With r²SCAN+rVV10 on rescaled r²SCAN geometries, we obtain for the V_Si–O complex in orthorhombic Si2Zr (Cmcm, No. 63) (lowest-energy Si site, O coordinated by 1 Si and 2 Zr) (remark: not checked against measurements) a vacancy trapping energy of interstitial oxygen neglecting zero-point energy (positive when trapping is favorable) of 1.14 eV and an O–vacancy binding energy (relative to interstitial O, positive for attraction, with r2SCAN ZPE correction) of 1.15 eV.
Calculations on O trapped at a vacancy of Al in Ti2AlN (P63/mmc) (O next to 3 Ti) with PBEsol on rescaled r²SCAN geometries (remark: not checked against measurements) yield a vacancy trapping energy of interstitial oxygen neglecting zero-point energy (positive when trapping is favorable) of 0.67 eV and an O–vacancy binding energy (relative to interstitial O, positive for attraction, with r2SCAN ZPE correction) of 0.67 eV.
Calculations on the V_N–O complex in orthorhombic MoN (Pnma, No. 62) (O with 6 Mo and 3 N neighbors) with r2SCAN (remark: not checked against measurements; the lowest interstitial has a host atom off its site, which may take a high barrier to reach; in the undisturbed crystal it would dissolve less, bind to vacancies much more strongly and perhaps move faster) yield a vacancy trapping energy of interstitial oxygen neglecting zero-point energy (positive when trapping is favorable) of 4.42 eV and a ZPE-corrected binding energy of interstitial oxygen to the vacancy (positive for attraction) of 4.41 eV.